First-principles data

r²SCAN run on NpNi4Hg (F-43m) finished: absorption of a small sphere in water (400 to 700 nm) = 14 μm²/μm³, absorption of a small sphere in water (700 to 1350 nm) = 3.7 μm²/μm³
r²SCAN run on orthorhombic intermetallic Ag₃Zn₁₃ (Amm2) finished: absorption of a small sphere in water (400 to 700 nm) = 7.9 μm²/μm³, absorption of a small sphere in water (700 to 1350 nm) = 1.2 μm²/μm³
r²SCAN run on tetragonal Ca₂Rh₅Ga₂Si (calcium rhodium gallium silicide) (P4/mbm) finished: absorption of a small sphere in water (400 to 700 nm) = 18 μm²/μm³, absorption of a small sphere in water (700 to 1350 nm) = 6.4 μm²/μm³
r²SCAN run on tetragonal Sr₂Ga₃Al₄Si (strontium gallium aluminum silicide) (P4̄m2) finished: absorption of a small sphere in water (400 to 700 nm) = 9.7 μm²/μm³, absorption of a small sphere in water (700 to 1350 nm) = 4.9 μm²/μm³
r²SCAN run on Zr3RuIr2 (Cmmm) finished: absorption of a small sphere in water (400 to 700 nm) = 12 μm²/μm³, absorption of a small sphere in water (700 to 1350 nm) = 6.0 μm²/μm³
r²SCAN run on trigonal intermetallic CoNi₂Cu₂ (P3̄m1) finished: absorption of a small sphere in water (400 to 700 nm) = 16 μm²/μm³, absorption of a small sphere in water (700 to 1350 nm) = 3.5 μm²/μm³
r²SCAN run on tetragonal intermetallic Hf₄Pd₁₅In (P4/mmm) finished: absorption of a small sphere in water (400 to 700 nm) = 7.5 μm²/μm³, absorption of a small sphere in water (700 to 1350 nm) = 2.1 μm²/μm³
r²SCAN run on orthorhombic intermetallic ScZnAlSn (Pmmm) finished: absorption of a small sphere in water (400 to 700 nm) = 11 μm²/μm³, absorption of a small sphere in water (700 to 1350 nm) = 4.9 μm²/μm³
r²SCAN run on Ti8Pt3Ag (P4/mmm) finished: absorption of a small sphere in water (400 to 700 nm) = 15 μm²/μm³, absorption of a small sphere in water (700 to 1350 nm) = 4.2 μm²/μm³
r²SCAN run on tetragonal La₂Ni₃PtP₄ (lanthanum nickel platinum phosphide) (P4̄m2) finished: absorption of a small sphere in water (400 to 700 nm) = 16 μm²/μm³, absorption of a small sphere in water (700 to 1350 nm) = 6.7 μm²/μm³
r²SCAN run on monoclinic intermetallic BaPd₂Sn₂ (P2₁/m) finished: absorption of a small sphere in water (400 to 700 nm) = 33 μm²/μm³, absorption of a small sphere in water (700 to 1350 nm) = 4.8 μm²/μm³
r²SCAN run on MgAu2In (Fm-3m) finished: absorption of a small sphere in water (400 to 700 nm) = 7.9 μm²/μm³, absorption of a small sphere in water (700 to 1350 nm) = 2.3 μm²/μm³
r²SCAN run on orthorhombic intermetallic Hf₃Cu₄Ga₄ (Immm) finished: absorption of a small sphere in water (400 to 700 nm) = 15 μm²/μm³, absorption of a small sphere in water (700 to 1350 nm) = 5.3 μm²/μm³
r²SCAN+rVV10 run on monoclinic Ta₂WTe₆ (tantalum tungsten telluride) (C2/m) finished: absorption of a small sphere in water (400 to 700 nm) = 9.8 μm²/μm³, absorption of a small sphere in water (700 to 1350 nm) = 5.4 μm²/μm³
r²SCAN run on SrAg3Au (Cmcm) finished: absorption of a small sphere in water (400 to 700 nm) = 40 μm²/μm³, absorption of a small sphere in water (700 to 1350 nm) = 6.0 μm²/μm³
r²SCAN run on tetragonal intermetallic Pd₂AuZn₄ (I4/mmm) finished: absorption of a small sphere in water (400 to 700 nm) = 30 μm²/μm³, absorption of a small sphere in water (700 to 1350 nm) = 2.4 μm²/μm³
r²SCAN+rVV10 run on Y3TiBi5 (P63/mcm) finished: absorption of a small sphere in water (400 to 700 nm) = 13 μm²/μm³, absorption of a small sphere in water (700 to 1350 nm) = 4.1 μm²/μm³
r²SCAN run on tetragonal intermetallic Y₂RhPd (P4/mmm) finished: absorption of a small sphere in water (400 to 700 nm) = 26 μm²/μm³, absorption of a small sphere in water (700 to 1350 nm) = 6.3 μm²/μm³
r²SCAN run on hexagonal UTaB₄ (uranium tantalum boride) (P6/mmm) finished: absorption of a small sphere in water (400 to 700 nm) = 12 μm²/μm³, absorption of a small sphere in water (700 to 1350 nm) = 4.1 μm²/μm³
r²SCAN run on CaPd4Al3 (R-3m) finished: absorption of a small sphere in water (400 to 700 nm) = 35 μm²/μm³, absorption of a small sphere in water (700 to 1350 nm) = 4.5 μm²/μm³
r²SCAN run on orthorhombic intermetallic Ir₅PtAl₆ (Cmmm) finished: absorption of a small sphere in water (400 to 700 nm) = 19 μm²/μm³, absorption of a small sphere in water (700 to 1350 nm) = 6.4 μm²/μm³
r²SCAN run on Al2C (P-3m1) finished: absorption of a small sphere in water (400 to 700 nm) = 13 μm²/μm³, absorption of a small sphere in water (700 to 1350 nm) = 9.2 μm²/μm³
r²SCAN run on AgGa2Al (R3m) finished: absorption of a small sphere in water (400 to 700 nm) = 4.7 μm²/μm³, absorption of a small sphere in water (700 to 1350 nm) = 1.3 μm²/μm³
r²SCAN run on tetragonal Rh₄Sb (rhodium antimonide) (I4/m) finished: absorption of a small sphere in water (400 to 700 nm) = 12 μm²/μm³, absorption of a small sphere in water (700 to 1350 nm) = 2.6 μm²/μm³